When K<sub>3</sub>Ag<sub>3</sub>As<sub>2</sub> (space group R-3m) is calculated with r2SCAN+rVV10, the E<sub>form</sub> is -0.42 eV atom⁻¹.
When NaSn<sub>3</sub>As<sub>4</sub> (space group R-3m) is calculated with r2SCAN meta-GGA, the E<sub>form</sub> is -0.16 eV atom⁻¹.
We ran r2SCAN meta-GGA on RbTaMoO6 (space group Cc) and found that its E<sub>form</sub> is -2.59 eV atom⁻¹.
We ran r2SCAN meta-GGA on Na<sub>2</sub>Ba<sub>2</sub>TeF<sub>4</sub> (space group Cmmm) and found that its E<sub>form</sub> is -3.14 eV atom⁻¹.
When CsRbCl<sub>2</sub>F<sub>2</sub> (space group I4mm) is calculated with r2SCAN meta-GGA, the E<sub>form</sub> is -2.00 eV atom⁻¹.
When Sr2Ag2Te (space group P-3m1) is calculated with r2SCAN+rVV10, the E<sub>form</sub> is -0.94 eV atom⁻¹.
We ran r2SCAN meta-GGA on HgIn (space group P4/mmm) and found that its E<sub>form</sub> is 0.02 eV atom⁻¹.
We ran r2SCAN meta-GGA on YAlC (space group Cmcm) and found that its E<sub>form</sub> is -0.51 eV atom⁻¹.
When cryolite (Na<sub>3</sub>AlF<sub>6</sub>) is calculated with r2SCAN+rVV10, the E<sub>form</sub> is -3.44 eV atom⁻¹. In experiments on Na3AlF6 (P21/c), the formation enthalpy is -792.76 kcal/mol (cryolite, powder, 298.15 K, HCl solution calorimetry).
We ran r2SCAN meta-GGA on BaCaSn (space group Pnma) and found that its E<sub>form</sub> is -0.83 eV atom⁻¹.
When Cs<sub>3</sub>Tl(TeO<sub>3</sub>)<sub>2</sub> (space group P3m1) is calculated with HSE06 hybrid DFT, the E<sub>form</sub> is -1.28 eV atom⁻¹.
When LaLu<sub>5</sub>Rh<sub>4</sub> (space group P4/mmm) is calculated with r2SCAN meta-GGA, the E<sub>form</sub> is -0.80 eV atom⁻¹.